Simulation summary

crystal  theory  remark  result
Pnnm PtGe2(101) on F-43m InAs(110)  r²SCAN+rVV10  this method failed a lab check: work of separation  work of interfacial separation 1.30 J/m^2
sulvanite-type Cu3TaTe4(110)/cubic AlSb(110) heterojunction  r²SCAN+rVV10 with HSE06 band edges  -  valence band offset (Cu3TaTe4 relative to AlSb) -0.20 eV; conduction band offset (Cu3TaTe4 relative to AlSb) -0.13 eV
monolayer MoSSe (Se side down) on Nb(110)  r²SCAN+rVV10 with HSE06 band edges  this method failed a lab check: a barrier's change between two contacts, against spectra  Schottky barrier height for electrons 0.877 eV; Schottky barrier height for holes 1.07 eV
orthorhombic Y4C5(010) on top of trigonal CaMg2Bi2(0001)  r²SCAN+rVV10  this method failed a lab check: work of separation  work of interfacial separation 1.52 J/m^2